Compound & Symmetry & Case & Theory & Density of states within about 0.4 eV of the Fermi energy [states/eV per atom] \\
\hline
Y$_4$ScAs$_5$ & No. 87 & titanium at the scandium position, substitution level 1/4 & HSE06 & 0.108 \\